Calculated properties

According to r²SCAN + spin-orbit coupling, PdRb2Br2Cl2 in Cmmm, orthorhombic has a valence-band spin splitting Δv of 0.00 meV, a valence-band linear Rashba/Dresselhaus spin-splitting coefficient of 0.00 eV Å, a conduction-band spin splitting of 0.00 meV and a conduction-band spin-splitting constant α of 0.00 eV Å.